Computed values

With r²SCAN on r²SCAN+rVV10 geometries, we obtain for a Si atom (bonded to 3 O and C) of intact adsorbed (3-aminopropyl)triethoxysilane on clean Ru(0001) surface (adsorption density 0.63 nm⁻²) a ground-state q_Bader(Si) of 3.08 e, a final-state Bader charge of Si, including the core-hole charge of 2.87 e and a Bader electrons gained by the adsorbate upon core-hole creation (overestimates the charge transfer) of 0.50.